DFT results

Calculations on ZnThN<sub>2</sub> [P3m1] with HSE06 yield a calculated band gap of 2.7 eV.